{"formula": "Tl2PbBr4", "sg": "C2/m", "case": "-1.2% uniaxial strain along [100]", "xc": "r²SCAN", "electron effective mass [m0]": 0.30}
{"formula": "4H-silicon carbide", "case": "+1.2% shear strain between [1-100] and [0001]", "experiment": "unstrained SiC (4H, P63mc): electron mass = 0.36 m_e (300 K)", "xc": "GLLB-SC", "remark": "doubtful", "electron effective mass [m0]": 0.36}
{"formula": "boron nitride", "sg": "P-6m2", "case": "+2% uniaxial strain along [1-100]", "xc": "DFT-LDA", "remark": "doubtful", "electron effective mass [m0]": 0.76}
{"formula": "silicon tetrachloride", "sg": "I-43m", "xc": "r2SCAN+rVV10", "electron effective mass [m0]": 0.71}
{"formula": "C10H8N2S", "sg": "P-1", "xc": "r2SCAN+D3(BJ)", "electron effective mass [m0]": 2.60}
{"formula": "AgZnGaS3", "sg": "Cm", "case": "-1% biaxial strain in the (001) plane", "xc": "DFT-LDA", "electron effective mass [m0]": 0.13}
{"formula": "C2H2N6O4", "sg": "P21/c", "xc": "DFT-LDA", "remark": "doubtful", "electron effective mass [m0]": 7.82}
{"formula": "Cd4Be3S6Se", "sg": "R3m", "xc": "r²SCAN", "electron effective mass [m0]": 0.26}